According to HSE06 hybrid DFT, Au on Si's site next to interstitial vanadium (V, which isn't a vacancy) in diamond cubic Si in Fd-3m (charge +2, spin 1, about C2v symmetry, nucleus: Au with 4 Si at 2.42 to 2.48 Å and 1 V at 2.75 Å, part of the defect, 2.75 Å from the atom with the most spin) (remark: transition-metal guests' couplings missed their lab check) has an A$_{iso}$(¹⁹⁷Au) of 6.25 MHz and a b(¹⁹⁷Au) (A$_{∥}$ = A$_{iso}$ + 2b) of -5.09 MHz.